{"formula": "reaction AlH2(Me-amd)* → AlH2* + Me-amd* on Al-terminated NiAl(100)", "case": "Me-amd: N,N'-dimethylacetamidinate", "xc": "harmonic transition-state theory on r2SCAN+rVV10//rev-vdW-DF2", "remark": "the same calculation in rev-vdW-DF2 missed its lab check on barriers; the barrier may be far too high, as the path may not begin at the reactant's lowest pose", "base-10 logarithm of the forward reaction rate constant in s⁻¹ at 200 °C": 4.4, "base-10 logarithm of the forward reaction rate constant in s⁻¹ at 300 °C": 6.1, "base-10 logarithm of the forward reaction rate constant in s⁻¹ at 400 °C": 7.3, "log10 of the backward rate constant in site⁻¹ s⁻¹ at 300 °C and unit coverages": 7.2, "log10 of the reaction probability per incident gas molecule at 300 °C": 0.0}
{"formula": "RuAl", "sg": "Pm-3m", "case": "Ta migration by the vacancy mechanism, starting from Ta on Ru's site and a vacancy of Ru, whose lowest pair has Ta moved to Al's site", "xc": "optB86b-vdW on r2SCAN geometries", "remark": "the same calculation in r2SCAN missed its lab check; an upper bound", "activation energy of diffusion at a fixed vacancy concentration [eV]": 2.01}
{"formula": "amorphous Ga-Zn-O with Ga:Zn = 5:1", "case": "O atom (bonded to 2 Ga and 1 Zn at 1.81 to 1.94 Å) (the lower in coupling of 2 such), no defects, quench #5", "xc": "HSE06 on r2SCAN geometries", "remark": "such values missed their lab check; a learned potential made the glass; the sign means little, as η is near 1", "¹⁷O C_Q [MHz]": 5.03}
{"formula": "wurtzite ZnO with Na on 4.17% of the cation sites and In on 4.17% of the cation sites", "case": "stress-free, one quasi-random Zn44Na2In2O48 cell, uniform polarization reversal through the layered hexagonal structure", "xc": "r2SCAN+rVV10", "mean anion displacement between the two polarization states, relative to the cations [angstrom]": 1.237, "path-averaged Z* per anion [e]": -2.00}
{"formula": "sphalerite (SZn)", "case": "Ge on the Zn site, charge +2, atom: Zn with 4 S at 2.30 to 2.46 Å, 3.9 Å from the defect", "xc": "PBEsol ΔSCF on r2SCAN geometries", "remark": "such values missed their lab check, which had only other elements", "Zn 2p binding energy shift with respect to the pristine bulk [eV]": 0.83}
{"formula": "H interstitial near the interfaces of a ZrO₂/SiO₂/Si(001) gate stack", "case": "2.1 Å into amorphous SiO₂ from interface 2, the first SiO₂/ZrO₂ interface, bonded to 1 O at charge +1 and to 1 Zr at charge -1", "xc": "HSE06 hybrid DFT", "remark": "one site in one model; this method missed its lab check", "isotropic part of the 1H hyperfine tensor at the atom with the largest spin, charge state 0 [MHz]": 1457.4}
{"formula": "reaction Al(CH3CH(CH2)CH3)3* → Al(CH3CH(CH2)CH3)2* + CH3CH(CH2)CH3* on Al/Sc-terminated Al3Sc(111) precovered with 2.0 (MeCp) per nm²", "case": "surface cell area 2.03 nm²", "xc": "harmonic transition-state theory on optB88-vdW//rev-vdW-DF2", "remark": "the same calculation in rev-vdW-DF2 missed its lab check on clean surfaces' barriers; the surface itself rearranges; may be too fast, as any rise to the separated fragments isn't counted", "base-10 logarithm of the forward reaction rate constant in s⁻¹ at 200 °C": 7.8, "base-10 logarithm of the forward reaction rate constant in s⁻¹ at 300 °C": 8.5, "base-10 logarithm of the forward reaction rate constant in s⁻¹ at 400 °C": 9.0}
{"formula": "diamond cubic Si", "sg": "Fd-3m", "case": "Ga on Si's site next to interstitial Mn, charge +1, spin 5/2, about C3v symmetry", "xc": "r2SCAN on HSE06 geometries", "sum of Ga atomic spin populations [electrons]": 0.07, "sum of Mn atomic spin populations [electrons]": 3.94, "sum of Si atomic spin populations [electrons]": 0.99}
{"formula": "Si3Ge (P-4m2) with Te on 1.04% of the Si sites (3.8×10²⁰ cm⁻³)", "case": "ordered alloy, periodic array of neutral dopants, site beside 2 Si and 2 Ge, at the undoped r2SCAN lattice, site symmetry mm2, no spin-orbit coupling", "xc": "HSE06 on r2SCAN geometries", "remark": "not checked against measurements", "calculated undoped host band gap [eV]": 0.905}
{"formula": "amorphous Ga-Zn oxide (Ga:Zn = 2:1)", "case": "O atom (bonded to 2 Ga and 1 Zn at 1.83 to 2.00 Å), defect-free, quenched sample 4", "xc": "HSE06 on r2SCAN geometries", "remark": "such values missed their lab check; a learned potential made the glass", "¹⁷O C_Q [MHz]": 5.74}
{"formula": "ferroelectric orthorhombic (Pca2_1) Hf₀.₅Zr₀.₅O₂(001) sandwiched between short-circuited Si-terminated CoSi₂(001) electrodes", "case": "8 cation planes thick, ordered alloy, fluorite-type CoSi2 strained to fit the film, abrupt single-domain model, polarization counted from cubic fluorite, with 1/2 F added for each outermost cation at its top interface, polarized away from the top interface", "xc": "PBEsol with a finer k-mesh on r2SCAN+rVV10 geometries", "remark": "the same calculation in HSE06 missed its lab check; the electrode is strained by up to 5.1%; an electrode reconstructed", "Φ_n (P pointing away from the interface) [eV]": 1.28, "electron Schottky barrier height with polarization pointing toward the interface [eV]": 1.33, "hole Schottky barrier height with polarization pointing away from the interface [eV]": 2.74, "hole barrier height for polarization directed toward the interface [eV]": 2.68}
{"formula": "Si2Cl6 adsorbed on bare Pt(111)", "case": "coverage 0.94 per nm², intact", "xc": "r2SCAN+rVV10", "remark": "at best metastable, as a reacted form is lower in r2SCAN+rVV10", "Bader charge on the adsorbate (net, positive for electron loss) [e]": 0.03, "work function change upon adsorption [eV]": -0.55}
{"formula": "OH-terminated amorphous SiO₂ (4.1 OH nm⁻²)", "case": "band of the Hf-N stretch of N bonded to two C and Hf (the highest in wavenumber of 3 such; one mode per cell) at the reacting site after the step O-H* + Hf(NEtMe)4 → O-Hf(NEtMe)3* + HNEtMe, cell area 1.5 nm²", "xc": "rev-vdW-DF2", "remark": "not checked against measurements; one small patch, and a learned potential made the glass; the product may have lower forms", "integrated IR absorption intensity per cell, polarised along the surface normal [km/mol]": 3.1}
{"formula": "amorphous indium gallium zinc oxide with an atomic ratio of In:Ga:Zn = 1:3:2", "case": "Zn atom (neighbours O at 1.92, 1.97, 2.00 and 2.20 Å; nearest metal Ga at 2.89 Å; 2.12 Å from the defect) at an O vacancy (charge +2; the missing O was bonded to 2 Ga and 1 Zn; nearest metals Ga at 1.9 Å, Zn at 2.1 Å, Ga at 2.6 Å, Ga at 3.2 Å and Zn at 3.3 Å)", "xc": "r2SCAN meta-GGA", "remark": "such values missed their lab check; a learned potential made the glass", "⁶⁷Zn C_Q [MHz]": 56.8, "η (EFG)": 0.26}
{"formula": "adsorbate-free GaN(10-10)", "case": "ordered monolayer of the sulfonic acid C6H6O3S (R-SO3H → RSO3* + H*, R = phenyl, H* on a surface anion), surface density 4.06 molecules per nm², 2 in each cell", "xc": "rev-vdW-DF2", "avg. no. of bonds to substrate [per molecule]": 1.5, "average adsorbate–substrate bond length d(O–Ga) [angstrom]": 1.95}
{"formula": "alpha-quartz GeO₂", "sg": "P3₁21, trigonal", "case": "N–Y complex (N_{O}–Y_{Ge}), charge +1, spin 1/2, about C1 symmetry, nucleus: O with 1 N at 1.33 Å and 1 Ge at 1.84 Å, 1.33 Å from the atom with the most spin", "xc": "HSE06 hybrid DFT", "remark": "a lower, rearranged state exists", "a_iso(¹⁷O) [MHz]": -30.8, "¹⁷O dipolar hyperfine coupling T (A∥ = a_iso + 2T) [MHz]": -49.3, "¹⁷O C_Q [MHz]": -11.5, "quadrupole asymmetry parameter": 0.07, "local spin population from Voronoi analysis [electrons]": 0.269, "net s-electron spin within the atom's projector augmented-wave sphere [electrons]": 0.005}